{"compound": "romarchite (stannous oxide)", "system": "2D form, N = 2 layers", "experiment": "SnO (P4/nmm): ionisation energy 4.65 eV (film, p-type, measured in air, photoelectron spectroscopy in air)", "method": "rev-vdW-DF2", "E_vac − E_VBM [eV]": 4.77}